| crystal | case | functional | remark | result |
|---|---|---|---|---|
| amorphous HfO2 surface with an OH density of 6.7 nm⁻² | reaction O-H* + HfCp(NMe2)3 → O-Hf(C5H5)(NMe2)2* + HNMe2 (HfCp(NMe2)3 = (cyclopentadienyl)tris(dimethylamido)hafnium) at a full inhibitor layer of 1,3-dimethylimidazol-2-ylidene (bound by IMe + H* → C5H9N2*; 0.8 per nm²), in-plane cell area 1.19 nm² | HSE06-D3(BJ)//r2SCAN+rVV10 | not checked against measurements; one patch of a glass that a learned potential made | reaction energy from the separated reactants to the adsorbed products -2.57 eV; reaction energy to the fully separated products, referenced to the separated reactants -1.94 eV |
| step H2* + O* → OH* + H* on Ru(0001) with a preadsorbed O coverage of 11.8 nm⁻² | slab cell with a surface area of 1.02 nm² | r2SCAN+rVV10//rev-vdW-DF2 | not checked against measurements; a stray imaginary mode, so a lower structure may lie near | ΔE_rxn (species adsorbed separately) -0.75 eV |
| elementary step *Al(CH3CH(CH2)CH3)F → *Al(CH3CH(CH2)CH3) + *F on the Al termination of Al3Ta(110) | - | rev-vdW-DF2 | this method puts whole depositions too far uphill | ΔE_rxn (species adsorbed separately) 0.65 eV |
| amorphous Si2N2O (1.7 NH2/nm², 3.4 OH/nm², 3.4 NH/nm²) | reaction MoF6 → MoF5* + F* (opening one of the surface's Si-N bonds), in-plane cell area 1.18 nm² | r2SCAN+rVV10 | not checked against measurements; its edge-sharing tetrahedra may be unusually reactive; one patch of a glass that a learned potential made; the slab has a lower form | reaction energy from the separated reactants to the adsorbed products -1.58 eV |
| dissociation of adsorbed HCO into adsorbed CO and H on the Al/Ir-terminated IrAl(110) surface | - | rev-vdW-DF2 | not checked against measurements | ΔE_rxn (species adsorbed separately) -1.11 eV |
| the reaction cyclo[CCCCHCH(O)CH]* → cyclo[CCCCCH(O)CH]* + H* on Mo(110) | - | optB88-vdW//rev-vdW-DF2 | not checked against measurements | ΔE_rxn (species adsorbed separately) -0.12 eV |
| amorphous WO3 with 4.1 OH per nm² (a model of tungsten's native oxide) | reaction O-H* + MoO2Cl2 → O-MoO2Cl* + HCl at a full inhibitor layer of acetic acid (bound by AcOH + OH* → C2H3O2* + H2O; 3.4 per nm²), less one molecule per cell,, 1.46 nm² cell | rev-vdW-DF2//r2SCAN+rVV10 | not checked against measurements; a structure isn't fully relaxed; one patch of a glass that a learned potential made | reaction energy to the fully separated products, referenced to the separated reactants 0.17 eV |
| surface reaction CH3C(CH3)NH(a) → CH3C(CH3)N(a) + H(a) on the N termination of ε-TaN(10-11) | - | optB88-vdW//rev-vdW-DF2 | not checked against measurements | ΔE_rxn (species adsorbed separately) -0.46 eV |
| elementary step cyclo[C(CCH3)CCHCHCH]* → cyclo[C(CCH3)CCCHCH]* + H* on the Ni/Si-terminated NiSi(111) surface | - | RPBE//rev-vdW-DF2 | not checked against measurements | ΔE_rxn (species adsorbed separately) -0.36 eV |
| splitting of molecularly adsorbed N2 into 2 N adatoms on Al/Rh-terminated RhAl(110) | - | optB88-vdW//rev-vdW-DF2 | not checked against measurements | ΔE_rxn (species adsorbed separately) 0.49 eV |
| clean (110) facet of W | reaction HfCp(OMe)3 → Hf(C5H5)(OMe)2* + OMe* (HfCp(OMe)3 = (cyclopentadienyl)trimethoxohafnium), in-plane cell area 1.13 nm² | r2SCAN+rVV10 | not checked against measurements | reaction energy from the separated reactants to the adsorbed products -4.01 eV |
| dried amorphous SiO2, with strained, exposed Si and 1.4 free OH per nm² | reaction Ru(tmm)(CO)3 → Ru(tmm)(CO)2* + CO (Ru(tmm)(CO)3 = tricarbonyl(trimethylenemethane)ruthenium) at a full inhibitor layer of aniline (bound by aniline → C6H6N* + H*; 1.4 per nm²), 1.45 nm² cell | optB88-vdW//r2SCAN+rVV10 | not checked against measurements; one patch of a glass that a learned potential made; the slab has a lower form | reaction energy from the separated reactants to the adsorbed products 0.40 eV; reaction energy to the fully separated products, referenced to the separated reactants 0.58 eV |
| the reaction ZrCl* + H* → Zr* + HCl* on Si-terminated ZrSi2(021) (axes c < a < b) | - | optB88-vdW//rev-vdW-DF2 | this method puts whole depositions too far uphill | ΔE_rxn (species adsorbed separately) 2.70 eV |
| fragmentation of surface-bound Al(iPr-amd)(C2H5) into Al(C2H5) and iPr-amd adsorbates on the (110) face of NiAl (Al/Ni-terminated) | iPr-amd: N,N'-diisopropylacetamidinate | optB88-vdW//rev-vdW-DF2 | this method puts whole depositions too far uphill | ΔE_rxn (species adsorbed separately) 0.48 eV |
| the reaction Al(Me-amd)I2* → AlI2* + Me-amd* on Al/Co-terminated CoAl(110) | Me-amd: N,N'-dimethylacetamidinate | optB88-vdW//rev-vdW-DF2 | this method puts whole depositions too far uphill; an adsorbate has partly split; a bond is so stretched that an adsorbate may be little more than its pieces | ΔE_rxn (species adsorbed separately) 0.58 eV |
| the reaction Mo((CH3)3CN)2(NH)* → Mo((CH3)3CN)2* + NH* on Mo/N-terminated β-Mo2N(001) | - | rev-vdW-DF2 | this method puts whole depositions too far uphill; the program warned about an electronic state | ΔE_rxn (species adsorbed separately) -0.40 eV |
| amorphous Al2O3 surface with an OH density of 7.2 nm⁻² | reaction [C6H5N]H* + Mo(NMe2)4 → [C6H5N]Mo(NMe2)3* + HNMe2 (Mo(NMe2)4 = tetrakis(dimethylamido)molybdenum) at a full inhibitor layer of aniline (bound by aniline + OH* → C6H6N* + H2O; 4.5 per nm²), less one molecule per cell,, in-plane cell area 1.11 nm² | HSE06-D3(BJ)//r2SCAN+rVV10 | not checked against measurements; one patch of a glass that a learned potential made; the separated products may be too high; the slab has a lower form | reaction energy to the fully separated products, referenced to the separated reactants 1.15 eV |
| silicon-rich hydrogenated amorphous silicon nitride (SiN:H) with 13% H (modelled as Si52N56H16) | reaction Si-H + H2O → Si-OH + H2 of one molecule with one Si-H bond, at one 1.48 Å bond picked as typical, with the attacked Si bonded to 1 H and 3 N, and the leaving H to 1 Si | r2SCAN on r2SCAN+rVV10 geometries | the same calculation in r2SCAN+rVV10 missed its lab check on reaction energies; the glass is a bond-switching model | reaction energy E_rxn (w.r.t. the isolated molecule and bare glass, by-product outgassed, negative if downhill) -1.13 eV |
| reaction Ti(N(CH3)2)2(Cp)* → Ti(N(CH3)2)2* + (Cp)* on N/Ti-terminated TiN(100) | - | RPBE//rev-vdW-DF2 | this method puts whole depositions too far uphill | ΔE_rxn (species adsorbed separately) 0.72 eV |
| the reaction Ni(CH3N(CH2)CH2CH(CH3)O)* → Ni* + CH3N(CH2)CH2CH(CH3)O* on Ni-terminated δ-Ni2Si(100) (axes b < a < c) | - | r2SCAN+rVV10//rev-vdW-DF2 | this method puts whole depositions too far uphill | ΔE_rxn (species adsorbed separately) -0.22 eV |
| amorphous InGaZnO4 with 6.9 OH per nm² | etch step *Ga + *OH + HF(g) + HF(g) → *Ga-F + HF(g) + H2O(g) (HF turning OH into H2O, with a second HF as the proton's relay, with its F going to Ga), 1.16 nm² cell | ωB97M-V//r2SCAN+rVV10 | not checked against measurements; one patch of a glass that a learned potential made; the surface is metastable, as it has a lower form | energy of the separated products relative to the separated reactants -0.34 eV; energy of the separated products relative to the separated reactants, at the most favourable site found -0.38 eV |
| the reaction Rh(cyclo[CH2CHCHCHCHCH])(EtCp)* → Rh(EtCp)* + cyclo[CH2CHCHCHCHCH]* on Rh(111) | - | RPBE//rev-vdW-DF2 | this method puts whole depositions too far uphill | ΔE_rxn (species adsorbed separately) -1.20 eV |
| H-terminated Si(001)-(2×1) with a nearby top-layer Ge atom (one atom, nearest equivalent site not bonded to the reaction site) | reaction H* + H* → H2(g) (recombinative desorption) at neighbouring atoms of two dimers in one row (Si-H and Si-H), in-plane supercell area 2.36 nm² | ωB97M-V//r2SCAN+rVV10 | not checked against measurements | overall reaction energy, products separated 2.71 eV; energy of reaction to the adsorbed products (desorption not included) 2.66 eV; desorption energy E_des (gaseous product) 0.05 eV |
| amorphous In2O3 | reaction In-O + H2O → In-OH + H-O of one molecule with one In-O bond, at one 2.02 Å bond picked for a low transition state, with the attacked In bonded to 6 O, and the leaving O to 3 In at angles of 98° and 138° to the bond | rev-vdW-DF2 on r2SCAN+rVV10 geometries | the same calculation in r2SCAN+rVV10 missed its lab check on reaction energies; a learned potential made the glass; other bonds change too; the search is unsure in glasses with a metal; the attacked bond doesn't fully break | product-state energy with the free molecule plus empty glass as the zero of energy (negative = more stable) -0.27 eV |
| the reaction Co(CH2CHCH2)(CO)* → Co(CO)* + CH2CHCH2* on Co(0001) | - | optB88-vdW//rev-vdW-DF2 | this method puts whole depositions too far uphill | ΔE_rxn (species adsorbed separately) 0.06 eV |
| SiClCH3* → SiCH3* + Cl* on the Si-terminated Mo3Si(110) surface | - | r2SCAN+rVV10//rev-vdW-DF2 | not checked against measurements | ΔE_rxn (species adsorbed separately) -0.03 eV |
| surface reaction CH3CH(CH3)NCHCNC(CH2)CH2(ads) + O(ads) → CH3CH(CH2)NCHCNC(CH2)CH2(ads) + OH(ads) on Ni(111) | - | RPBE//rev-vdW-DF2 | not checked against measurements | ΔE_rxn (species adsorbed separately) 0.71 eV |
| hydrogen transfer from adsorbed CH2C(CH)N to the Si-terminated (10-11) surface of hexagonal MoSi2 to form adsorbed CH2C(C)N | - | rev-vdW-DF2 | not checked against measurements | ΔE_rxn (species adsorbed separately) 0.29 eV |
| Si44N62H26 supercell representing amorphous SiN:H with 20 at% H | reaction Si-H + H2O → Si-OH + H2 of one molecule with one Si-H bond, one 1.49 Å bond chosen for a low-energy saddle point, first coordination shell 1 H + 3 N around the attacked Si and 1 Si around the leaving H | r2SCAN+rVV10 | this method missed its lab check on reaction energies; the glass is a bond-switching model | reaction energy E_rxn (w.r.t. the isolated molecule and bare glass, by-product outgassed, negative if downhill) -1.41 eV |
| clean (111) facet of Cu | reaction [C4H9S]* + Hf(NEtMe)4 → NEtMe* + [C4H9S]Hf(NEtMe)3* (Hf(NEtMe)4 = tetrakis(ethylmethylamido)hafnium) at a full inhibitor layer of butanethiol (bound by BuSH → C4H9S* + ½ H2; 6.1 per nm²), less one molecule per cell,, in-plane cell area 1.48 nm² | optB88-vdW//r2SCAN+rVV10 | not checked against measurements; a product has no bond to the surface, and might desorb; a surface atom is drawn up, over an unknown barrier; the separated products may be too high | reaction energy to the fully separated products, referenced to the separated reactants 3.24 eV |
| amorphous AlOF | ligand transfer F* + AlCl(CH3)2 → CH3* + AlFCl(CH3), which hands CH3 to a top Al atom (originally bonded to 4 F and 2 O), 1.39 nm² cell | RPBE//r2SCAN+rVV10 | not checked against measurements; one site of one small amorphous model; the starting site has a lower form | energy of the separated products relative to the separated reactants 0.62 eV; reaction energy to the adsorbed products, referenced to the separated reactants, excluding desorption -0.32 eV; desorption energy of the product molecule 0.94 eV |
| AlClF2* → AlClF* + F* on the Al-terminated RuAl(100) surface | - | rev-vdW-DF2 | this method puts whole depositions too far uphill | ΔE_rxn (species adsorbed separately) 0.75 eV |